indium gallium zinc oxide (InGaZnO₄) (P2/m), Ga on the Zn site complexed with a Zn monovacancy, with its cations ordered, net spin 1 μB at charge +2 and 0 μB at charge +1; HSE06 (remark: one charge is never the lowest (negative U)); transition level above valence band (+2/+1): 1.04 eV; transition level below conduction band (+2/+1): 1.98 eV
initially bare cubic TaN(100), after adsorbing 7.8 O per nm², removal of one surface atom as NO(g), 0.77 nm² cell; RPBE//r2SCAN+rVV10 (remark: not checked against measurements; a rebuilt layer, which a real surface needn't reach; an upper bound; r2SCAN+rVV10's magnetism here may be an artefact; the starting surface has a lower form); removal energy (at the easiest site found, with any ligands taken from the surface): 8.10 eV
second transition state in the aqueous cleavage of the Si-O bond of Si(CH3)F2-OSiH3 (a cluster model of a low-k organosilicate) by HF with H3O⁺, 3 further explicit waters, etchant at 1 mol/L, its parts already together, associative path; at this point: 2 H transfers; ωB97M-V/SMD//B3LYP-D4; Si-O Wiberg bond order (bond to the leaving group): 0.50; intrinsic atomic orbital charge on the central Si: 1.91 e; intrinsic atomic orbital charge on the leaving O: -0.97 e
ZnS (P63mc), cleavage on the (10-10) plane, wurtzite structure, cut between atomic planes 2.20 Å apart, with Zn and S outermost on both sides; r2SCAN; density of broken bonds: 8.4 per nm²; longitudinal elastic stiffness along the plane's normal: 126 GPa
amorphous indium-zinc oxide (1:5 In:Zn), O atom (bonded to 4 Zn; 3.22 Å from the defect) at interstitial H (charge -1; as a hydroxyl; nearest metals Zn at 2.4 Å, Zn at 2.5 Å, Zn at 2.7 Å, Zn at 2.8 Å and In at 2.8 Å); r2SCAN (remark: not checked against measurements; a learned potential made the glass; it may ionize in a larger cell; metals trap two of the electrons, and in HSE06 such forms are almost never as stable as charge +1; includes a lasting rearrangement of the glass; without the cell's charged background, about 0.2 eV higher per unit of positive charge; with the core hole its sign may differ); initial-state O 1s binding-energy shift (relative to its element's mean in the defect-free film): 0.20 eV; initial-state O 1s binding-energy shift (relative to the same atom without the defect): 0.39 eV
clean TiN(100), surface Ti atom (bonded to 5 N, and to O of the adsorbate; 0.2 Å above the adsorbate-free surface's top heavy atom) beside the adsorbed product of the step Ti(OiPr)4 → Ti(OiPr)3* + OiPr*, coverage 0.86 per nm²; r2SCAN on r2SCAN+rVV10 geometries (remark: not fully relaxed in its magnetic state; the product may have lower forms); Bader charge of Ti (ground state): 2.00 e; Bader charge of Ti (with the core hole, counting its charge): 1.58 e; local spin moment of Ti (ground state): 0.00 μB; local spin moment of Ti (with the core hole): -1.81 μB
amorphous TiSi2O6, one CO2 molecule, at one cell's lowest site, centred 3.05 Å from the nearest atom of the undisturbed glass, closest contact O to O 3.04 Å; PBE0-D3(BJ) on r2SCAN+rVV10 geometries (remark: not checked against measurements; a learned potential made the glass; for the intact gas, which may also react with the glass); solution energy (from the free gas, negative if bound): -0.47 eV
Ti2AlC (P63/mmc), Cl trapped at a vacancy of Ti, Cl next to 3 Ti, one Al atom moved from its own site to a site of Ti; r2SCAN; vibrational energy ħω of Cl in the fixed host (lowest of three modes): 23 meV; vibrational energy ħω of Cl in the fixed host (middle of three modes): 24 meV; vibrational energy ħω of Cl in the fixed host (highest of three modes): 26 meV
gas-phase oxygen atom transfer reaction RhH(PF₃)₃ + N₂O → RhH(O)(PF₃)₃ + N₂; transition-state theory with Eckart tunneling on PW6B95-D3(BJ)//ωB97X-D3(BJ) (remark: the same calculation in ωB97M-V missed its lab check on rates; needs a change of spin, so may be far slower; a far lower saddle may exist); log10 of the rate constant in cm³ molecule⁻¹ s⁻¹ (100 °C, singlet path, high-pressure limit): -38.0; log10 of the rate constant in cm³ molecule⁻¹ s⁻¹ (200 °C, singlet path, high-pressure limit): -32.8; log10 of the rate constant in cm³ molecule⁻¹ s⁻¹ (300 °C, singlet path, high-pressure limit): -29.3; log10 of the rate constant in cm³ molecule⁻¹ s⁻¹ (400 °C, singlet path, high-pressure limit): -26.8
H_i defect in amorphous In-Hf oxide, cation ratio In:Hf = 5:1, mean over samples; HSE06 + transition-state theory with r2SCAN prefactors (remark: a learned potential made the glass; the activation energy is too high, to judge by measurements on In-Ga-Zn oxides); log10 of the defect's diffusivity in cm²/s (charge +1, at 100 °C): -18.0; log10 of the defect's diffusivity in cm²/s (charge +1, at 200 °C): -14.4; log10 of the defect's diffusivity in cm²/s (charge +1, at 300 °C): -12.1; log10 of the defect's diffusivity in cm²/s (charge +1, at 400 °C): -10.4
1L-ZrS₂ on polar 1L-CuBiP₂S₆, √3×√3 on 1×1 cells, rotated by 30°, the polar layer strained to fit, the polar layer's dipole towards ZrS2, which lies on its side with the Cu; rev-vdW-DF2 (remark: not checked against measurements); valence band offset (ZrS2's edge minus the polar layer's): -0.459 eV; valence band edge of ZrS2 relative to the vacuum below the polar layer: -6.869 eV; conduction band edge of ZrS2 relative to the vacuum below the polar layer: -5.752 eV
aqueous cleavage of the Si-O bond of Si(OH)3-OH by water (helped by ethylenediamine), 3 further explicit waters, etchant at 1 mol/L, associative path; ωB97M-V/SMD//B3LYP-D4 (remark: this method missed its lab check); gas-phase electronic part of the Gibbs energy barrier at 25 °C: 12.9 kJ/mol; continuum solvation part of the Gibbs energy barrier at 25 °C: -25.6 kJ/mol; zero-point part of the Gibbs energy barrier at 25 °C: 9.9 kJ/mol; thermal enthalpy part of the Gibbs energy barrier at 25 °C: -4.3 kJ/mol; entropic (-TΔS) part of the Gibbs energy barrier at 25 °C: 58.4 kJ/mol